Computed values

HSE06 with spin–orbit coupling gives holes in CuLiO (I4/mmm, #139) a maximum power factor per unit relaxation time (PF/τ) at 300 K of 5.8 ×10¹⁰ W/(m K² s), a maximum power factor per unit relaxation time (PF/τ) at 600 K of 13 ×10¹⁰ W/(m K² s) and a maximum power factor per unit relaxation time (PF/τ) at 900 K of 19 ×10¹⁰ W/(m K² s). HSE06 with spin–orbit coupling gives free carriers (electrons) in Cu3KSe2 (C2/m, #12) a S (900 K, doping 1e+18 cm⁻³) of -449 μV/K, a S (900 K, doping 1e+19 cm⁻³) of -264 μV/K and a S (900 K, doping 1e+20 cm⁻³) of -110 μV/K. HSE06 with spin–orbit coupling predicts that HgMgTe2 (R3m, #160) has an undoped electrical conductivity over relaxation time along the a axis at 600 K of 0.0025 ×10¹⁸ per Ω m s, an undoped electrical conductivity over relaxation time along the a axis at 900 K of 0.051 ×10¹⁸ per Ω m s, an intrinsic σ/τ along c at 600 K of 0.0012 ×10¹⁸ per Ω m s and an intrinsic σ/τ along c at 900 K of 0.026 ×10¹⁸ per Ω m s. r2SCAN+rVV10 predicts that GaSnON (Pca21) has a centroid of the Ga-projected phonon DOS of 242 cm^-1, a centroid of the Sn-projected phonon DOS of 138 cm^-1, a centroid of the O-projected phonon DOS of 407 cm^-1 and a centroid of the N-projected phonon DOS of 582 cm^-1.